First-principles data

compound & space group & case & method & remark & result \\
\hline
zinc-blende AlAs & F-43m & interstitial H, charge -1, C2v symmetry, local vibrational mode: the 3rd highest of 4, a bend or wag of H across its bonds to Al and Al & HSE06 at r2SCAN's lattice & the cell may be too small & ω_harm (64-site cell, 1 k-point) 818 1/cm \\
decomposition reaction W(CO)₆(g) → W(s) + 6CO(g) & - & - & rev-vdW-DF2 & this method missed its lab check, putting depositions too far uphill & reaction energy without zero-point or thermal corrections 4.96 eV; ΔrG at 200 °C, pi = 1 bar for every gas 1.20 eV; ΔrG at 300 °C, pi = 1 bar for every gas 0.48 eV; ΔrG at 400 °C, pi = 1 bar for every gas -0.22 eV \\
amorphous SiO₂ surface with an OH density of 4.1 nm⁻² & - & reaction O-H* + Mo(NMe2)4 → O-Mo(NMe2)3* + HNMe2 (Mo(NMe2)4 = tetrakis(dimethylamido)molybdenum) at a full inhibitor layer of (dimethylamino)trimethylsilane (bound by SiMe3(NMe2) + H* → SiC3H9* + C2H7N; 2.8 per nm²), 1.45 nm² of surface per supercell & optB88-vdW//r2SCAN+rVV10 & not checked against measurements; from a constrained structure, not a true saddle; one patch of a glass that a learned potential made; the slab has a lower form & transition-state energy relative to the separated reactants 1.81 eV; ETS − EIS, with the adsorbed state as initial state (IS) 2.58 eV \\
adsorbate-free Ir(111) & - & Cl atom (in Cl4Ta; bonded to Ta) of the adsorbed product of the step TaCl5 → TaCl4* + Cl*, coverage 0.98 × 10¹⁴ cm⁻² & r2SCAN+rVV10 & the product may have lower forms & interatomic distance between bonded Cl and Ta atoms 2.29 Å; z coordinate relative to the highest non-hydrogen atom of the slab without adsorbate 3.8 Å \\
amorphous In-Ga-Zn oxide (In:Ga:Zn = 1:3:6) & - & O atom (bonded to 1 Ga and 3 Zn; 2.74 Å from the defect) at an O vacancy holding one H (charge -1; as H on metal; the missing O was bonded to 1 Ga and 2 Zn; nearest metals Ga at 1.5 Å, Zn at 1.7 Å, Zn at 1.8 Å, Zn at 2.7 Å and Ga at 3.3 Å) & DFT-r2SCAN & not checked against measurements; a learned potential made the glass; metals trap two of the electrons, and in HSE06 such forms are almost never as stable as charge +1; without the cell's charged background, about 0.2 eV higher per unit of positive charge; with the core hole its sign may differ & initial-state oxygen 1s core-electron binding energy minus its mean value in the film without defects 0.09 eV; O 1s binding energy shift in the initial-state approximation, relative to the same atom without the defect -0.08 eV \\
gaseous TeS2 & - & name: tellurium disulfide & B2GP-PLYP-D3(BJ)//ωB97X-D3(BJ) & not checked against measurements; spin-contaminated & first vertical ionization energy 9.58 eV \\
Zr₂NiP₂ & #194 & r²SCAN geometry & r2SCAN + Boltzmann transport with a constant relaxation time & this method missed its lab check on Hall coefficients for a constant mean free path & normal Hall coefficient at 295 K (low field along a, negative for n-type conduction) -28.0 ×10⁻¹⁰ m³/C; RH (ordinary, B → 0, B ∥ c, T = 295 K, negative if electron-like) -18.6 ×10⁻¹⁰ m³/C; orientation-averaged normal Hall coefficient at 295 K (low field, negative for n-type conduction) -24.9 ×10⁻¹⁰ m³/C \\
ZrO₂ & #137 & Au_{Zr} center & DFT-r2SCAN & this charge state isn't settled & nearest-neighbour Au–O distance, charge state +3 1.94 Å; displacement of Au from the lattice site in charge state +3 0.28 Å; nearest-neighbour Au–O distance, charge state -2 2.14 Å; displacement of Au from the lattice site in charge state -2 0.21 Å \\
CH adsorbed on the Si-terminated Mo₅Si₃(110) surface & - & - & rev-vdW-DF2 & - & nearest-neighbour C_ads–Si_surf distance 1.95 Å; nearest-neighbour C_ads–Mo_surf distance 2.09 Å; internal C-H bond length of the adsorbate 1.10 Å \\
Si₂N₂O & #36 & N_{O} center, charge +1, spin 1, about Cs symmetry, nucleus: Si with 4 N at 1.69 to 1.77 Å, 1.77 Å from the atom with the most spin, mean of 2 alike & r2SCAN on HSE06 geometries & HSE06, which gave the structure, may spread the hole too far; the isotropic part lacks core polarization & ²⁹Si a_iso 23.7 MHz; anisotropic HF interaction constant b for ²⁹Si (defined by A∥ = a + 2b) -0.17 MHz \\
the first transition state in the aqueous cleavage of the Zn-O bond of Zn(OH)(H2O)2-OZn(OH)(H2O)2 (a cluster model of an oxide of In, Ga, Zn or Sn, such as IGZO or ITO) by HO2⁻ (keeping its O-O bond) & - & 3 further explicit waters, etchant at 1 mol/L, a path on which the metal first binds the new group; at this point: Zn-O forms and H transfer & B3LYP-D4/C-PCM & - & length of the Zn–O bond to the leaving group 2.052 Å; imaginary frequency magnitude 642 1/cm; zinc–oxygen separation along the forming bond 2.351 Å; angle between the incoming and leaving groups at the reaction center 77 degrees \\
gas-phase dissociation GaMe2(dmp) → GaMe(dmp) + CH3 & - & dmp: 3-dimethylaminopropyl & r2SCAN-D4//ωB97X-D3(BJ) & not checked against measurements & 0 K bond dissociation energy 3.04 eV \\
tetragonal (P42/nmc) ZrO2 with La on 6.25% of the cation sites and compensating vacancies on 1.56% of the O sites, with the dopants filling adjacent cation planes in turn, normal to the polar phase's b axis & - & stress-free, Zr30La2O63 cell & r2SCAN+rVV10 & - & ECN(La) 7.5; average bond length of La 2.420 Å; ECN(Zr) 6.7; average bond length of Zr 2.154 Å; ECN(O) 3.4; average bond length of O 2.163 Å \\
tetragonal (P42/nmc) ZrO2 with Lu on 12.5% of the cation sites and Ta on 12.5% of the cation sites & - & stress-free, one quasi-random Zr24Lu4Ta4O64 cell & HSE06 on r2SCAN+rVV10 geometries & not checked against measurements & calculated band gap (counting any defect levels) 5.34 eV \\
Σ5 (210)[001] symmetric tilt grain boundary in fcc Cu & - & tension normal to the boundary at 0 K, lateral lattice fixed, 30-site bicrystal, minimum width 3.6 Å, boundary spacing 12 Å, 520 eV cutoff & DFT-r2SCAN & not checked against measurements; usually a few % past an instability & maximum normal stress in a first-principles tensile test 19.5 GPa \\
free-standing rutile (P42/mnm) TiO₂(100) slab with 6 cation layers & - & 2×2 supercell, 8 H₂O adsorbed on each surface per 54 Å² cell & r2SCAN on r2SCAN+rVV10 geometries & not checked against measurements; some molecules are loosely bound and turn easily; sensitive to the arrangement of H & vacuum-level difference ΔE_vac between the two sides (absolute value) 0.02 eV \\
GaN (wurtzite), Ca content 8.33% and Si content 8.33% of cation sites & - & (0001)-oriented film at +2% biaxial strain, single Ga₄₀Ca₄Si₄N₄₈ special quasirandom structure & DFT-r2SCAN & not checked against measurements & ε⊥^S (static, E ⊥ c) 11.04; static dielectric constant along c at fixed strain 11.30 \\
SiI₄ on the Si-terminated C49-TiSi₂(021) surface (a < c < b) & - & - & detailed balance with unit sticking on rev-vdW-DF2 & this method missed its lab check on binding energies; some starts fell apart, so it may be short-lived & log10 of the desorption rate constant in s⁻¹ at 200 °C 10.9; log10 of the desorption rate constant in s⁻¹ at 300 °C 11.9; log10 of the desorption rate constant in s⁻¹ at 400 °C 12.5 \\
gas-phase dissociation Si(NMe2)(OMe)2⁺ → Si(NMe2)(OMe) + OCH3⁺ (rearranged) & - & - & ωB97M-V//ωB97X-D3(BJ) & not checked against measurements & D(0 K) 4.23 eV \\
reaction 5/8 Mo3Si(s) + SiH2Cl2(g) → 3/8 Mo5Si3(s) + 1/2 SiCl4(g) + H2(g) & - & - & optB88-vdW//rev-vdW-DF2 & not checked against measurements & reaction energy without zero-point or thermal corrections -0.36 eV; ΔrG at 200 °C, pi = 1 bar for every gas -0.55 eV; ΔrG at 300 °C, pi = 1 bar for every gas -0.58 eV; ΔrG at 400 °C, pi = 1 bar for every gas -0.62 eV \\
single interstitial Be atom in a-InGaZnO₄ & - & charge q = +2, EF − E_VBM = Eg/2, mean of the per-cell minimum-energy sites & HSE06 on r2SCAN geometries & not checked against measurements; a learned potential made the glass & incorporation energy relative to an isolated Be atom -9.38 eV \\
amorphous Al₂O₃ surface with an OH density of 7.2 nm⁻² & - & reaction MoCl5 → MoCl4* + Cl* at a full inhibitor layer of ethanethiol (bound by EtSH + OH* → C2H5S* + H2O; 4.5 per nm²), 1.11 nm² of surface per supercell & HSE06-D3(BJ)//r2SCAN+rVV10 & not checked against measurements; a surface atom is drawn up, over an unknown barrier; one patch of a glass that a learned potential made; the slab has a lower form & reaction energy with the products still adsorbed, referenced to the separated reactants -0.62 eV \\
3C-SiC & #216 & (C_{Si}–O_{C}) defect complex, global-minimum configuration found for each charge state & DFT-HSE06 & not checked against measurements & minimum eigenvalue of the elastic dipole tensor P(q = +2), electron chemical potential at the VBM (positive for a defect that expands the host) -21.4 eV; median eigenvalue of Pij for q = +2 and EF = Ev (positive = lattice expansion) -21.4 eV; P1 in the +2 charge state for EF = Ev (elastic dipole principal values ordered P1 ≥ P2 ≥ P3, positive for dilatation of the crystal) 4.4 eV \\
amorphous ternary oxide containing indium and zinc in a mole ratio of 1 to 1 & - & Zn atom (bonded to 4 O; 3.29 Å from the defect) at interstitial H (charge -1; as a hydroxyl; nearest metals In at 2.3 Å, In at 2.7 Å, Zn at 2.8 Å, In at 2.8 Å and Zn at 3.0 Å) & HSE06 on r2SCAN geometries & such values missed their lab check; a learned potential made the glass; it may ionize in a larger cell; metals trap two of the electrons, and in HSE06 such forms are almost never as stable as charge +1; includes a lasting rearrangement of the glass & C_Q(⁶⁷Zn) 16.5 MHz \\